DFT results

Calculations on antipolar Pbca ZrO₂ co-doped with 6.25% La on the cation sublattice and 3.12% Cl on the anion sublattice (σ = 0, single SQS configuration, Zr₃₀La₂O₆₂Cl₂) with r2SCAN+rVV10 yield a mean atomic charge of La from Bader analysis of 2.16 e, a mean atomic charge of Zr from Bader analysis of 2.67 e, a mean atomic charge of O from Bader analysis of -1.34 e and a mean atomic charge of Cl from Bader analysis of -0.70 e. Calculations on monoclinic (P21/c) Hf0.5Zr0.5O2 with La on 9.38% of the cation sites and V on 9.38% of the cation sites (stress-free, one quasi-random Hf13Zr13La3V3O64 cell) with r2SCAN+rVV10 yield a mean atomic charge of La from Bader analysis of 2.14 e, a mean atomic charge of Hf from Bader analysis of 2.72 e, a mean atomic charge of Zr from Bader analysis of 2.68 e, a mean atomic charge of V from Bader analysis of 2.35 e and a mean atomic charge of O from Bader analysis of -1.31 e. With r2SCAN+rVV10, we obtain for La-P co-doped m-HfO₂ (P21/c), 6.25 cat% La and 6.25 cat% P (σ = 0, single SQS configuration, Hf₂₈La₂P₂O₆₄) a mean atomic charge of La from Bader analysis of 2.15 e, a mean atomic charge of Hf from Bader analysis of 2.72 e, a mean atomic charge of P from Bader analysis of 3.86 e and a mean atomic charge of O from Bader analysis of -1.38 e. With r2SCAN+rVV10, we obtain for Pbcn-phase HfO₂ with La substituting 6.25% of the cations, compensated by O vacancies at 1.56% of O sites (coherent with the (111) plane of the polar phase at +2% biaxial strain, in its own most stable orientation, one SQS supercell (Hf₃₀La₂O₆₃)) a mean atomic charge of La from Bader analysis of 2.16 e, a mean atomic charge of Hf from Bader analysis of 2.73 e and a mean atomic charge of O from Bader analysis of -1.37 e. With r2SCAN+rVV10, we obtain for Hf₀.₅Zr₀.₅O₂, antipolar o-phase (Pbca), La on 6.25% of cation sites, 1.56% of O sites vacant for charge compensation and another 1.56% of O sites vacant without compensation (σ = 0, single SQS configuration, Hf₁₅Zr₁₅La₂O₆₂) a mean atomic charge of La from Bader analysis of 2.04 e, a mean atomic charge of Hf from Bader analysis of 2.67 e, a mean atomic charge of Zr from Bader analysis of 2.67 e and a mean atomic charge of O from Bader analysis of -1.36 e.